Calculated properties

Ca<sub>2</sub>FeRu<sub>3</sub>Si<sub>2</sub>P<sub>2</sub> (Ima2) was studied in GGA-PBEsol, where its volume per atom equals 15.6 Å3/atom.

Within PET-MAD-S 1.6 (machine-learned potential), Ga<sub>4</sub>SnSb<sub>2</sub>Te (Fmm2) (I-42m configuration) is found to have a volume per atom of 29.5 Å3/atom.